Computed values

GAM predicts that rhombohedral NiFe₃Si₄ in #146 has a formation energy of -0.9 eV/atom.
HSE06 gives orthorhombic ZnAg₂BaSi in #44 a formation energy of -0.1 eV/atom.